Computed values

r2SCAN predicts that the Zr5Sn3(10-11) surface (space group P6_3/mcm, no. 193) (top layer half a plane of Zr, then Sn) has a work function φ of 3.60 eV.
r2SCAN predicts that the Li3Al2(0001) surface (space group R-3m, no. 166) (top layer Li, then Li and Al) has a work function φ of 2.88 eV.
r2SCAN gives the TiVInC(10-10) surface (space group P-3m1, no. 164) (top layer In (out of TiVIn), then TiV (out of TiVIn) and 2 C) a work function φ of 4.13 eV.
r2SCAN predicts that the orthorhombic CoSe2(110) surface (space group Pnnm, no. 58) (top layer half a plane of Se, then Se and 2 Co) has a work function φ of 5.27 eV.
r2SCAN gives the LaAu2In2(101) surface (space group I4/mmm, no. 139) (top layer In, then Au) a work function φ of 4.15 eV.
r2SCAN predicts that the YScPt2Ga4(001) surface (space group Amm2, no. 38) (top layer Pt, then 2 Ga) has a work function φ of 4.49 eV.
r2SCAN predicts that the Hf6N5(001) surface (space group C2/m, no. 12) (top layer 2 N, then 3 Hf) has a work function φ of 5.03 eV.
r2SCAN gives the (100) surface of Ti4Zn3Ga (space group Pmmm) (ending in Zn3Ga over 4 Ti) a work function φ of 3.83 eV.
r2SCAN gives the IrSn4(10-10) surface (space group P3_121, no. 152) (top layer Sn, then Ir) a work function φ of 4.41 eV.
r2SCAN gives the Co3Pt5(110) surface (space group Cmmm, no. 65) (top layer 2 Pt, then CoPt) a work function φ of 4.96 eV.
r2SCAN gives the MgCu2-type BaPd2(100) surface (top layer half a plane of Pd, then Ba) a work function φ of 2.84 eV.
r2SCAN predicts that the Sc4TeSe(10-1) surface (space group P2_1/m, no. 11) (top layer Te, then Sc) has a work function φ of 3.16 eV.
r2SCAN predicts that the PbNb3S6(10-11) surface (space group P6_3/mcm, no. 193) (top layer S, then Nb, S and S) has a work function φ of 4.36 eV.
r2SCAN predicts that the ZrIr3B4(11-20) surface (space group P6_3/m, no. 176) (top layer B, then Ir) has a work function φ of 4.93 eV.
r2SCAN+rVV10 gives the Ba2N(10-11) surface (space group R-3m, no. 166) (top layer Ba, then N) a work function φ of 2.21 eV.
r2SCAN gives the InTaS2(0001) surface (space group P-6m2, no. 187) (top layer half a plane of In, then S) a work function φ of 3.64 eV.